When Hf4CN3 (C2/m) (+3% biaxial strain in the (001) plane) is calculated with DFT-PBE, the first-shell C bond distance (max.) is 2.311 Å and the out-of-plane strain normal to (001) is -1.560 %.
When Ge2SiC (Pmm2) (at p = 12 GPa) is calculated with DFT-PBEsol, the first-shell C bond distance (max.) is 1.962 Å and the ΔV/V is -9.037 %.
When ordered Si1.5Ge0.5C (Cm) (under biaxial strain of -2.4% in the (001) plane) is calculated with DFT-PBEsol (remark: doubtful), the first-shell C bond distance (max.) is 2.186 Å and the out-of-plane strain normal to (001) is 2.579 %.
When orthorhombic Mo2C (at p = 2.5 GPa) is calculated with DFT (LDA), the first-shell C bond distance (max.) is 2.095 Å and the ΔV/V is -0.746 %.
We ran DFT-r2SCAN on Sn2Si4C3Ge3 (Cm) (-2.4% biaxial strain in the (010) plane) and found that its first-shell C bond distance (max.) is 2.244 Å and its out-of-plane strain normal to (010) is 1.373 %.
When Zn6B2C3O3 (Pmm2) (at p = 12 GPa) is calculated with DFT-PBE, the first-shell C bond distance (max.) is 2.438 Å and the ΔV/V is -13.91 %.
We ran DFT-PBEsol on Sc3RuC4 (Immm) (-2% biaxial strain in the (001) plane) and found that its first-shell C bond distance (max.) is 1.418 Å and its out-of-plane strain normal to (001) is 1.192 %.
When Hf5NbC6 (C2/m) (under biaxial strain of -1% in the (001) plane) is calculated with DFT-r2SCAN, the first-shell C bond distance (max.) is 2.320 Å and the out-of-plane strain normal to (001) is 0.489 %.